Calculated properties

Formula, Symmetry, Method, Workfunction [eV]
(31-1) YZr3N4 surface, #12, r2SCAN, 1.86